DFT results

Task: estimate the B3LYP result for GaAl₂As₃ (gallium aluminum arsenide) (Cm).
Answer: calculated widest gap near the Fermi level 2.619 eV and calculated gap between filled and empty levels 2.619 eV

Task: estimate the PBE result for a (010) slab of PtSi₂C₂Sn (Imm2) (slab thickness = 9.7 Å).
Answer: electron affinity 4.81 eV

Task: estimate the LDA result for a (111) slab of L12 MgAg₃ (slab thickness = 7.1 Å) (remark: doubtful: it includes the strain energy of another functional's geometry).
Answer: surface energy 1.14 J/m2

Task: estimate the PBEsol result for silver-site lead in AgHF₂ (R3̄m) (1 of 8 replaced).
Answer: lattice constant a 3.678 Å, lattice constant c 14.67 Å, mean distance from the doped site to its 6 nearest neighbours 2.451 Å and change in volume per atom 3.190 %